Computed values

formula; symmetry; case; theory; remark; result
CdHgZn3Te5; Cm; Cm order with 67% unlike pairs; PBE; doubtful: it includes the strain energy of another functional's geometry; E_rel (reference: Cm ordering, 33% unlike pairs) -0.099 meV atom⁻¹
Ni2Sn; P6_3/mmc, no. 194; -; PBEsol; -; D(E) averaged from about 0.2 eV below to about 0.2 eV above EF 0.606 states/eV per atom
LaTaO4; P2/c, no. 13; -1% strain applied along the [001] axis; PBEsol; -; CBM effective mass 1.56 m_0
ReWS2Se2; P3m1; -; PET-OMat-S (machine-learned potential); doubtful: it includes the strain energy of another functional's geometry; ΔHf -0.42 eV atom⁻¹